PBE+U predicts that Ag₃V₄LaO₁₂ [C2/m] has an a-axis length of 10.73 Å, a b-axis lattice constant of 7.833 Å, a c lattice constant of 7.550 Å and a conventional unit cell angle β of 134.5 deg.

PBEsol gives Ni₈CoFe₃ [Pmmm] (-3.6% biaxial strain in the (001) plane) an a-axis length of 3.349 Å, a b-axis lattice constant of 3.387 Å, a c lattice constant of 10.84 Å, a D_calc of 9.405 g/cm3, a mean NN distance of 2.381 Å and a shortest bond length from Co to its first coordination sphere of 2.381 Å.

PBEsol predicts that SnTiPb₂O₆ [Pmm2] (-0.75% biaxial strain in the (001) plane) has an a-axis length of 3.968 Å, a b-axis lattice constant of 7.876 Å, a c lattice constant of 4.191 Å, a D_calc of 8.583 g/cm3, a mean NN distance of 2.044 Å and a shortest bond length from Ti to its first coordination sphere of 1.772 Å.

PBEsol gives Ga2AlN3 [Cm] (-0.75% biaxial strain in the (001) plane) an a-axis length of 11.53 Å, a b-axis lattice constant of 3.134 Å, a c lattice constant of 7.532 Å, a D_calc of 5.264 g/cm3, a mean NN distance of 1.910 Å and a shortest bond length from Ga to its first coordination sphere of 1.925 Å.